DFT results

compound; symmetry; system; method; remark; result; observed
intermetallic ScZrCu4Ga2; P-6m2; (11-20) slab, 8.3-Å-thick slab; BEEF-vdW; -; work function 4.44 eV; -
intermetallic Ti3Ta2NbRu6; I4mm; neutral vacant Ru site (site 1 of 3), 24-atom supercell, elemental reference states; DFT-PBEsol; -; energy of formation 1.79 eV; -
InGa7N7As; Pm; -; DFT (r2SCAN); -; "a-axis length 5.398 Å; b lattice parameter 3.265 Å; c 11.78 Å"; -
lanthanum yttrium indium oxide (LaY2InO); P4/mmm; neutral O self-interstitial, 30-atom supercell, elemental reference states; DFT (r2SCAN); -; energy of formation -4.63 eV; -
titanium selenide (Ti5Se4); I4/m; (101) slab, 12.9-Å-thick slab; hybrid DFT (HSE06); -; work function 3.41 eV; -
WO3 (tungsten trioxide); P4/nmm; Hf-on-W substitution, with 12.5% hafnium; hybrid DFT (HSE06); doubtful: the cells may be in different spin or electronic states, so their differences needn't come from the stated change; computed largest spacing between adjacent energy levels near the Fermi level 2.216 eV; undoped WO3 (phase not stated): band gap 2.7 eV (indirect, approximate)
Rb2CdSbH; P21/m; (010) slab, 7.1-Å-thick slab; HISS+SOC; doubtful: it includes the strain energy of another functional's geometry; γ_surf 0.29 J/m2; -
Ga5Al2N5P2; P1; neutral vacant Al site (4-fold site), 28-atom simulation cell; HSEsol; -; "computed largest spacing between adjacent energy levels near the Fermi level 0.244 eV; computed HOMO-LUMO gap 0.000 eV"; -
barium palladium sulfide (BaPdS2); Cmcm; (110) slab, 11.3-Å-thick slab; mTASK; -; CBM depth below vacuum 2.08 eV; -
Ca2C2At; C2/c; -; PET-MAD-S 1.6 (machine-learned potential); without LO-TO splitting; maximum zone-center phonon frequency (no LO-TO splitting) 1718 cm⁻¹; -
titanium copper oxide (Ti4Cu2O); Fd-3m; Ni-on-Cu substitution, substitution level 1/8; HSEsol; -; "total magnetization of the cell 9.852 μB; largest local magnetic moment (spin contribution) 0.465 μB"; -
HgSbAs; P3m1; (11-20) slab, 9.9-Å-thick slab; BEEF-vdW; -; valence band maximum below the vacuum level 4.65 eV; -
Ti6NbBi; Amm2; Pb substituting for Bi, 1 in 4; r²SCAN+SOC; -; electronic density of states near the Fermi level (within about 0.4 eV) 1.130 states/eV per atom; -
intermetallic Ta2Pd; Fmmm; (010) slab, 12.8-Å-thick slab; optB88-vdW; -; electronic density of states near the Fermi level (within about 0.2 eV) 0.840 states/eV per atom; -
intermetallic YPt3Ga4; P4/mmm; neutral vacant Y site, 32-atom simulation cell; DFT (r2SCAN); -; electronic density of states near the Fermi level (within about 0.4 eV) 0.445 states/eV per atom; -
titanium gallium carbide (Ti3GaC); P4/mbm; (100) slab, 11.6-Å-thick slab; HISS; -; electronic density of states near the Fermi level (within about 0.2 eV) 0.401 states/eV per atom; -